When amorphous Sb39Ge21Se40 is calculated with r²SCAN+rVV10 (remark: a learned potential made the glass; this method failed its lab check; its conductivities tend to be low), the k_AF (T = 600 K) is 0.162 W m-1 K-1.
We ran HSE06 on a Fe dopant on an Al site in non-crystalline Al25Hf12.5O62.5 (remark: this method missed its lab check; a learned potential made the glass; often inside a band) and found that its 1σ site-to-site variation in the vertical trap level above E_V, charge state change 0 to +1 is 0.08 eV.
When non-crystalline Sn0.56Zn0.23In0.21O1.665 is calculated with r²SCAN+rVV10 (remark: a learned potential made the glass), the isochoric specific heat capacity from harmonic phonons at 500 K is 0.452 J/(g K) and the isochoric specific heat capacity from harmonic phonons at 600 K is 0.466 J/(g K).
When non-crystalline HfO2-ZrO2-SiO2 (29 mol% ZrO2 and 16 mol% SiO2, balance HfO2) is calculated with r²SCAN+rVV10 (remark: a learned potential made the glass; this method failed its lab check; its conductivities tend to be low), the k_AF (T = 600 K) is 0.979 W m-1 K-1.
When non-crystalline N52Si48 (density 2.982 g/cm³) is calculated with r²SCAN+rVV10 (remark: a learned potential made the glass; this method failed its lab check; its conductivities tend to be low), the k_AF (T = 100 K) is 0.505 W m-1 K-1, the k_AF (T = 150 K) is 0.813 W m-1 K-1, the k_AF (T = 200 K) is 1.05 W m-1 K-1, the k_AF (T = 250 K) is 1.22 W m-1 K-1, the k_AF (T = 400 K) is 1.51 W m-1 K-1 and the k_AF (T = 500 K) is 1.61 W m-1 K-1.
When non-crystalline C0.5H0.5 (density 1.738 g/cm³) is calculated with r²SCAN+rVV10 (remark: a learned potential made the glass), the isochoric specific heat capacity from harmonic phonons at 100 K is 0.268 J/(g K), the isochoric specific heat capacity from harmonic phonons at 150 K is 0.471 J/(g K), the isochoric specific heat capacity from harmonic phonons at 200 K is 0.674 J/(g K), the isochoric specific heat capacity from harmonic phonons at 250 K is 0.881 J/(g K), the isochoric specific heat capacity from harmonic phonons at 300 K is 1.09 J/(g K) and the isochoric specific heat capacity from harmonic phonons at 400 K is 1.50 J/(g K).
We ran r²SCAN+rVV10 on non-crystalline SiO2-Al2O3-GeO2-B2O3 (molar ratio 49.4:15.4:27.2:8) (remark: a learned potential made the glass) and found that its volumetric mass density is 2.678 g/cm^3, its Young's modulus of elasticity is 60.625 GPa, its mean cation coordination number is 3.909, its bond length averaged over all bonds is 1.661 Å and its formation energy per atom is -2.632 eV per atom.
We ran r²SCAN+rVV10 on non-crystalline SiO2-Na2O (molar ratio 79.5:20.5) (remark: a learned potential made the glass) and found that its density d is 2.35 g/cm^3.